{"compound": "(010)-oriented monoclinic ordered Sb2S1.5Te1.5 surface", "space_group": "C2/m", "system": "t_film = 6.1 Å", "method": "PET-OMat-S (machine-learned potential)", "surface energy [J m⁻²]": 0.31}
{"compound": "Au4Ag", "space_group": "C2/m", "system": "(001) surface, 6.1 Å film", "method": "PBE+D3", "WF [eV]": 4.96}
{"compound": "tetragonal La2GaAlO6 (lanthanum gallium aluminum oxide)", "space_group": "I4/m", "system": "substitutional Zr impurity at the La site, site fraction 1/8", "method": "PBEsol", "a [angstrom]": 5.347, "lattice constant c [angstrom]": 7.744, "avg. dopant–NN distance (12 neighbors) [angstrom]": 2.636, "relative variation of the volume per atom [%]": -1.261}
{"compound": "(100)-oriented monoclinic Sr2MgB2O6 surface", "space_group": "C2/m", "system": "t_film = 3.9 Å", "method": "PET-MAD-S 1.6 (machine-learned potential)", "surface energy [J m⁻²]": 1.17}
{"compound": "trigonal Sn2Pt2S2SbSe5", "space_group": "P3m1", "system": "intermediate pair configuration", "method": "PBE+D3(BJ)", "electronic density of states near the Fermi level (within about 0.4 eV) [states/eV per atom]": 0.326, "pair interaction energy (negative = attractive) [eV]": 0.901}
{"compound": "rhombohedral InAlO3 (indium aluminum oxide)", "space_group": "R32", "system": "neutral vacant In site, 40-atom simulation cell", "method": "WC", "total spin moment m_s of the cell [μB]": 3, "maximum local spin moment [μB]": 0.457}
{"compound": "cubic ordered Sn0.5Ge0.5", "space_group": "F-43m", "system": "substitutional Al impurity at the Sn site, site fraction 1/16", "method": "optB88-vdW", "remark": "doubtful: it includes the strain energy of another functional's geometry", "substitution energy [eV]": -0.21}
{"compound": "GaAlAs2", "space_group": "Pmc21", "system": "(010) surface, 6.9 Å film", "method": "PBEsol", "electron affinity (EA) [eV]": 3.87}
{"compound": "cubic Li3As (lithium arsenide)", "space_group": "Fm-3m", "system": "(110) facet, t_film = 15.2 Å", "method": "PBE+D3(BJ)", "theoretical band gap [eV]": 1.13}
{"compound": "In4Ga2TeSe5", "system": "sheet", "method": "r2SCAN", "VBM depth below vacuum [eV]": 5.72}
{"compound": "Al4PSb2As", "space_group": "Cm", "method": "PET-MAD-S 1.6 (machine-learned potential)", "volume [Å^3/atom]": 25.3}
{"compound": "(100)-oriented tetragonal Ga3N2As surface", "space_group": "I-4m2", "system": "t_film = 3.5 Å", "method": "PBE", "surface energy [J m⁻²]": 0.40}